Computed values

gaseous AsH2(NEtMe) by PBE0-D3(BJ) -> smallest As-H interatomic distance, central atom to ligand 1.522 angstrom, largest As-H separation between central As and a ligand H 1.540 angstrom, As-N internuclear separation (center-ligand) 1.847 angstrom, IAO atomic charge at the As center 0.35 e, net atomic charge of the central arsenic atom by Bader partitioning 1.05 e